tetragonal LaCuOSe (P4/nmm) by PBEsol+U => directional harmonic mean hole mass ⟨1/m<sub>h</sub>*⟩⁻¹ 0.519 m₀; vs expt.: LaCuOSe (P4/nmm): hole mass = 1.6 m_e (film, 1.7e+21 carriers per cm³, Mg-doped, degenerate, Drude analysis with Hall data, free-carrier absorption)
trigonal SrGaSiH (P3m1) by GGA-PBEsol (remark: doubtful: two programs disagree under PBEsol) => directional harmonic mean hole mass ⟨1/m<sub>h</sub>*⟩⁻¹ 0.406 m₀
tetragonal In<sub>4</sub>GaP<sub>4</sub>As (I-4m2) by r2SCAN meta-GGA => directional harmonic mean hole mass ⟨1/m<sub>h</sub>*⟩⁻¹ 0.155 m₀, Voigt–Reuss–Hill shear modulus 36.46 GPa, polycrystalline Young's modulus (Hill) 93.02 GPa, elastic tensor component C<sub>11</sub> 125.0 GPa, elastic tensor component C<sub>12</sub> 28.48 GPa
Pb2Zn2S3Te (Amm2), on the lattice of Pb2Cd2S3Te by GLLB-SC => directional harmonic mean hole mass ⟨1/m<sub>h</sub>*⟩⁻¹ 0.918 m₀
orthorhombic FrKMnF<sub>5</sub> (Pmmm) by r2SCAN meta-GGA (remark: doubtful) => directional harmonic mean hole mass ⟨1/m<sub>h</sub>*⟩⁻¹ 2.649 m₀
ZrSiC2 (P63mc) by GGA-PBEsol => directional harmonic mean hole mass ⟨1/m<sub>h</sub>*⟩⁻¹ 0.202 m₀
tetragonal AgAlSiSe<sub>4</sub> (I-4) by SCAN => directional harmonic mean hole mass ⟨1/m<sub>h</sub>*⟩⁻¹ 0.944 m₀
rhombohedral ScGaMgO<sub>4</sub> (R3m) by GGA-PBEsol (remark: doubtful) => directional harmonic mean hole mass ⟨1/m<sub>h</sub>*⟩⁻¹ 1.458 m₀
WMoS<sub>3</sub>Se, 2D form, in-plane uniaxial ε = +2%, ⊥ shortest lattice translation, other dimensions kept constant by revTPSS => directional harmonic mean hole mass ⟨1/m<sub>h</sub>*⟩⁻¹ 2.630 m₀
trigonal Hg<sub>3</sub>Zn<sub>5</sub>S<sub>7</sub>Se (P3m1) by AM05 => directional harmonic mean hole mass ⟨1/m<sub>h</sub>*⟩⁻¹ 0.343 m₀
tetragonal MgTiN<sub>2</sub> (I-42d) by r2SCAN meta-GGA (remark: doubtful) => directional harmonic mean hole mass ⟨1/m<sub>h</sub>*⟩⁻¹ 2.094 m₀
tetragonal Rb<sub>2</sub>TeCl<sub>4</sub>Br<sub>2</sub> (I4/mmm), under uniaxial strain of +0.8% in the [110] direction by GGA-PBEsol => directional harmonic mean hole mass ⟨1/m<sub>h</sub>*⟩⁻¹ 1.224 m₀, elastic strain energy -0.042 meV per atom, uniaxial tensile stress (negative in compression) 0.116 GPa
orthorhombic Cs<sub>4</sub>Ca<sub>2</sub>Cl<sub>4</sub>IBr<sub>3</sub> (Amm2), under uniaxial strain of +1% in the [010] direction by r2SCAN meta-GGA (remark: doubtful) => directional harmonic mean hole mass ⟨1/m<sub>h</sub>*⟩⁻¹ 1.827 m₀
15R-ZnS, +3% (0001) biaxial strain by GGA-PBEsol => directional harmonic mean hole mass ⟨1/m<sub>h</sub>*⟩⁻¹ 0.382 m₀, elastic strain energy 15.62 meV per atom, avg. in-plane stress (+ = tension) 4.344 GPa; vs expt.: unstrained ZnS (phase not stated): hole mass = 0.59 m_e
rhombohedral Ga<sub>4</sub>B<sub>3</sub>Sb<sub>7</sub> (R3) by MVS => directional harmonic mean hole mass ⟨1/m<sub>h</sub>*⟩⁻¹ 0.175 m₀
monoclinic NaLi<sub>2</sub>Y<sub>3</sub>S<sub>6</sub> (C2/m) by DFT-LDA => directional harmonic mean hole mass ⟨1/m<sub>h</sub>*⟩⁻¹ 0.881 m₀
monoclinic Pb<sub>2</sub>Cd<sub>4</sub>Se<sub>3</sub>Te<sub>3</sub> (Cm), under 1.5 GPa by r²SCAN-L => directional harmonic mean hole mass ⟨1/m<sub>h</sub>*⟩⁻¹ 0.757 m₀
monoclinic HfPtO<sub>4</sub> (C2/m) by vdW-DF-cx => directional harmonic mean hole mass ⟨1/m<sub>h</sub>*⟩⁻¹ 1.677 m₀
trigonal Sr<sub>3</sub>Mg<sub>2</sub>Cu<sub>2</sub>As<sub>4</sub> (P-3m1) by WC => directional harmonic mean hole mass ⟨1/m<sub>h</sub>*⟩⁻¹ 0.111 m₀
orthorhombic Li<sub>2</sub>NaTaSe<sub>2</sub>S<sub>2</sub> (Fmm2) by GGA-PBEsol (remark: doubtful) => directional harmonic mean hole mass ⟨1/m<sub>h</sub>*⟩⁻¹ 1.100 m₀
triclinic C<sub>10</sub>H<sub>24</sub>Cu<sub>2</sub>N<sub>4</sub>O<sub>8</sub> (P-1), under 2 GPa by TPSS (remark: not the ground state; doubtful) => directional harmonic mean hole mass ⟨1/m<sub>h</sub>*⟩⁻¹ 3.544 m₀
cubic Xe (Fm-3m) by GAM => directional harmonic mean hole mass ⟨1/m<sub>h</sub>*⟩⁻¹ 1.912 m₀
rhombohedral Pb<sub>3</sub>CdSe<sub>2</sub>Te<sub>2</sub> (R-3m), +1.5% (11-20) biaxial strain by GGA-PBEsol => directional harmonic mean hole mass ⟨1/m<sub>h</sub>*⟩⁻¹ 0.424 m₀, elastic strain energy 2.701 meV per atom, avg. in-plane stress (+ = tension) 1.010 GPa
orthorhombic Na<sub>2</sub>CdBr<sub>4</sub> (Cmmm), under uniaxial strain of -1.5% in the [001] direction by rSCAN (remark: doubtful) => directional harmonic mean hole mass ⟨1/m<sub>h</sub>*⟩⁻¹ 1.716 m₀